Calculated properties

LaAuS2 [C2/m]
functional: GGA-PBEsol
harmonic mean of the directional hole effective masses: 0.866 m₀
isotropic shear modulus μ (Hill approximation): 10.18 GPa
E_VRH: 28.12 GPa
ν_H: 0.382
polycrystalline longitudinal sound velocity: 2.949 km/s

CoS2Cl2 [C2/m]
functional: LDA
remark: doubtful: the gap is so narrow that the bands may be inverted
harmonic mean of the directional hole effective masses: 0.936 m₀

Sr2SO5 [C2]
functional: r²SCAN
harmonic mean of the directional hole effective masses: 1.662 m₀
isotropic shear modulus μ (Hill approximation): 15.77 GPa
E_VRH: 43.57 GPa
ν_H: 0.382
polycrystalline longitudinal sound velocity: 4.628 km/s
isotropic aggregate V_S: 2.024 km/s

SnSSe [C2/c], 2D slab, 1 layer thick
functional: rVV10
harmonic mean of the directional hole effective masses: 0.667 m₀

Ba8CaSe3Te6 [P31m]
functional: HSE
harmonic mean of the directional hole effective masses: 0.446 m₀
energy of mixing ΔE_mix (reference states: Ca3SeTe2 and Ba3SeTe2, both in space group P-3m1): 17.91 meV atom⁻¹

SnBiSe [P3m1]
functional: mTASK
harmonic mean of the directional hole effective masses: 0.203 m₀

half-Heusler HfPtPb
functional: TASK
harmonic mean of the directional hole effective masses: 0.186 m₀

SnPtO4 [C2/m]
functional: r2SCAN+rVV10
harmonic mean of the directional hole effective masses: 2.615 m₀

K2SCl6 [C2/m]
functional: mBEEF
remark: doubtful
harmonic mean of the directional hole effective masses: 2.306 m₀

WMo2SSe5 [Cm], 2D slab, number of layers: 2
functional: LDA
harmonic mean of the directional hole effective masses: 1.540 m₀

RbKH2I4 [I422]
functional: r²SCAN
harmonic mean of the directional hole effective masses: 0.839 m₀
isotropic shear modulus μ (Hill approximation): 5.58 GPa
E_VRH: 14.19 GPa
energy of mixing ΔE_mix (reference states: KHI2 and RbHI2, both in space group I4/mcm): 2.254 meV atom⁻¹
ν_H: 0.271
polycrystalline longitudinal sound velocity: 2.223 km/s

KIrS2 [R-3m]
functional: mBEEF
harmonic mean of the directional hole effective masses: 0.932 m₀

Ge3S2I2 [C2/m]
functional: r2SCAN+rVV10
harmonic mean of the directional hole effective masses: 0.163 m₀

Al4Ga3B3P8As2 [Cm]
functional: r²SCAN
harmonic mean of the directional hole effective masses: 0.334 m₀
energy of mixing ΔE_mix (reference states: Al2Ga3P4As and Al2B3P4As, both in space group R3m): 48.10 meV atom⁻¹

K2AgAuS2 [C2/m]
functional: GGA-PBEsol
harmonic mean of the directional hole effective masses: 0.887 m₀
isotropic shear modulus μ (Hill approximation): 9.52 GPa
E_VRH: 24.24 GPa
ν_H: 0.274
polycrystalline longitudinal sound velocity: 2.545 km/s

MgHg2Zn2Te5 [I-4m2]
functional: GGA-PBEsol
harmonic mean of the directional hole effective masses: 0.106 m₀
isotropic shear modulus μ (Hill approximation): 16.37 GPa
E_VRH: 43.65 GPa
elastic stiffness coefficient c11: 70.25 GPa
elastic stiffness coefficient c12: 23.51 GPa

AsSeCl [C2/m], 2D slab, number of layers: 2
functional: r2SCAN+D3(BJ)
harmonic mean of the directional hole effective masses: 0.719 m₀

CsRbOsO4 [I-4]
functional: LDA
remark: doubtful
harmonic mean of the directional hole effective masses: 9.107 m₀

SnGe2Se2Te [Cmc2_1]
functional: GGA-PBEsol
harmonic mean of the directional hole effective masses: 0.075 m₀
isotropic shear modulus μ (Hill approximation): 19.88 GPa
E_VRH: 49.70 GPa
ν_H: 0.250
polycrystalline longitudinal sound velocity: 3.218 km/s

Al4InGaSe6 [Cm]
functional: rev-vdW-DF2
harmonic mean of the directional hole effective masses: 0.323 m₀
energy of mixing ΔE_mix (reference states: In5GaSe6 and Al5GaSe6, both in space group Cm): -3.736 meV atom⁻¹

Be4CdTe5 [I-4m2]
functional: GGA-PBEsol
harmonic mean of the directional hole effective masses: 0.312 m₀
isotropic shear modulus μ (Hill approximation): 31.52 GPa
E_VRH: 79.57 GPa
elastic stiffness coefficient c11: 102.7 GPa
elastic stiffness coefficient c12: 21.39 GPa

Ba3SrCu2As2O2 [Pm]
functional: r²SCAN
harmonic mean of the directional hole effective masses: 0.386 m₀
isotropic shear modulus μ (Hill approximation): 30.34 GPa
E_VRH: 76.66 GPa
energy of mixing ΔE_mix (reference states: Ba2CuAsO and Sr2CuAsO, both in space group P21/m): 15.72 meV atom⁻¹
ν_H: 0.263
polycrystalline longitudinal sound velocity: 4.091 km/s

BaSrTa2N2O4 [Cm]
functional: vdW-DF3-opt1
harmonic mean of the directional hole effective masses: 0.367 m₀

Mg3HfTi2N6 [C2/m]
functional: r²SCAN
harmonic mean of the directional hole effective masses: 0.435 m₀

CsTl3Cd2Ti2O8 [P-4]
functional: r²SCAN
harmonic mean of the directional hole effective masses: 1.398 m₀
median energy of optical transitions: 6.572 eV

InAl2B2As5 [Cm]
functional: BEEF-vdW
harmonic mean of the directional hole effective masses: 0.343 m₀

bulk Janus 2H-MoSSe, 2D slab, number of layers: 2
functional: r2SCAN+D3(BJ)
harmonic mean of the directional hole effective masses: 1.264 m₀

Rb2PdH4 [I4/mmm]
functional: r2SCAN+rVV10
remark: doubtful
harmonic mean of the directional hole effective masses: 7.405 m₀

KNaC2 [Pnma]
functional: LDA
harmonic mean of the directional hole effective masses: 1.862 m₀

Bi4SeS3Cl4 [Pm]
functional: rev-vdW-DF2
harmonic mean of the directional hole effective masses: 0.806 m₀

rock-salt BaPo
functional: r2SCAN+D4+SOC
harmonic mean of the directional hole effective masses: 0.242 m₀

KPb2C2O6F [P6_3/mmc], 2D slab, 1 layer thick
functional: vdW-DF-C09
harmonic mean of the directional hole effective masses: 1.797 m₀